When Ca4N2HI (space group R-3m) is calculated with PBEsol, the enthalpy of formation is -1.09 eV per atom.

We ran PBEsol+DMFT on Li4Rh4PbSi3 (space group I4mm) and found that its maximum long-time d-shell magnetic moment in the paramagnetic phase is 0.000 μ_B, its maximum instantaneous local moment of a d shell is 1.132 μ_B and its quasiparticle mass renormalization is 1.031.